Simulation summary

Task: estimate the LAK ΔSCF on r2SCAN geometries result for an O atom (neighbours Ga at 1.83 Å (which has 4 O), In at 2.09 Å (5 O), In at 2.18 Å (6 O); 2.47 Å from the defect) at an O vacancy with one H 2.6 Å away (charge -1; as H on metal; the missing O was bonded to 3 In; the metals nearest to the vacant site are In at 1.7 Å, In at 1.8 Å, In at 2.3 Å, In at 3.1 Å and Ga at 3.4 Å) in a-InGaZnO (In:Ga:Zn = 2:1:1) (remark: not checked against measurements; a learned potential made the glass; it may ionize in a larger cell; metals trap two of the electrons, and in HSE06 such forms are almost never as stable as charge +1; without the cell's charged background, about 0.2 eV higher per unit of positive charge).
Answer: core-level O 1s binding-energy shift (relative to its element's mean in the defect-free film) -0.49 eV